Calculated properties

PBE0-D3(BJ)//ωB97X-D3(BJ) (ωB97X-V for some structures) run on gas-phase silylation reaction WOF₄ + SiH₄ → WO(SiH₃)F₃ + HF (remark: not checked against measurements) finished: activation enthalpy at 298 K (from separated reactants, singlet path) = 173.9 kJ/mol
PBE0-D3(BJ) run on gas-phase reaction W(O)HCl3 → WOCl2 + HCl (remark: not checked against measurements; the products need a change of spin) finished: activation enthalpy at 298 K (one step) = 185.4 kJ/mol, activation entropy at 298 K and 1 bar (one step) = 27 J/(mol K)
CCSD(T)//PBE0-D3(BJ) run on gas-phase reaction Al(CH3)2I → Al(CH2)I + CH4 (remark: the same calculation in ωB97M-V missed its lab check on main-group barriers) finished: activation enthalpy at 298 K (one step) = 333.1 kJ/mol
CCSD(T)//PBE0-D3(BJ) run on gas-phase reaction InH2I → InH + HI (remark: not checked against measurements) finished: activation enthalpy at 298 K (one step) = 165.1 kJ/mol